1. Cs3BrI2 (No. 139), -0.75% biaxial strain in the (001) plane: DFT-PBEsol strain energy Es 0.583 meV per atom, average of the two in-plane principal stresses (tension taken as positive) -0.222 GPa